[DFT-PBEsol] (101) surface of α-cristobalite SiO2 with 4.9 Q³ silanols/nm², band of the Si-O stretch of O bonded to Hf and Si (mixed with the O-C stretch of CH2 bonded to C and O; one mode per cell) at the reacting site after the step O-H* + Hf(OEt)4 → O-Hf(OEt)3* + EtOH, in-plane cell area of 1.6 nm² (remark: the product may have lower forms): average bond length for the stretching mode = 1.605 Å